{"compound": "Mo3Si4As4Se2S6", "space_group": "Cm", "method": "r2SCAN meta-GGA", "volume [Å³/atom]": 21.1}
{"compound": "Mg4SiN4", "space_group": "Cmcm", "method": "r2SCAN meta-GGA", "volume [Å³/atom]": 11.2}
{"compound": "Na5Pr4Ge4O16F", "space_group": "I-4", "method": "r2SCAN meta-GGA", "volume [Å³/atom]": 14.0}
{"compound": "Zr2BeP2", "space_group": "P63/mmc", "method": "r2SCAN meta-GGA", "volume [Å³/atom]": 15.6}
{"compound": "YTa3O9", "space_group": "P21/m", "method": "r2SCAN meta-GGA", "volume [Å³/atom]": 12.4}
{"compound": "Ca11Bi2O11", "space_group": "Pmna", "method": "rev-vdW-DF2", "volume [Å³/atom]": 15.7}
{"compound": "CoBeB3", "space_group": "Pmn21", "method": "DFT (PBEsol)", "volume [Å³/atom]": 7.5}
{"compound": "BaSc4O6", "space_group": "Cmcm", "method": "r2SCAN meta-GGA", "volume [Å³/atom]": 12.6}
{"compound": "Sm2Hg2W3O12(SO4)", "space_group": "P1", "method": "r²SCAN+rVV10", "volume [Å³/atom]": 15.4}
{"compound": "Si4P4SeS", "space_group": "Cm", "method": "r2SCAN meta-GGA", "volume [Å³/atom]": 20.8}
{"compound": "Mg2Hf2Te4IBr3", "space_group": "P3m1", "method": "r²SCAN+rVV10", "volume [Å³/atom]": 29.8}
{"compound": "Cu2ZnTi2Ta2O12", "space_group": "Pnnn", "method": "r²SCAN+U", "volume [Å³/atom]": 10.9}
{"compound": "Zn2AlPN4", "space_group": "Pmn21", "method": "HSE06 hybrid DFT", "volume [Å³/atom]": 10.4}
{"compound": "V2Fe6Co", "space_group": "I4/mmm", "method": "r2SCAN meta-GGA", "volume [Å³/atom]": 12.0}
{"compound": "OsMoRe2O12", "space_group": "P4/mmm", "method": "r2SCAN meta-GGA", "volume [Å³/atom]": 13.2}
{"compound": "Ca2Zr7O16", "space_group": "C2/m", "method": "r2SCAN meta-GGA", "volume [Å³/atom]": 12.8}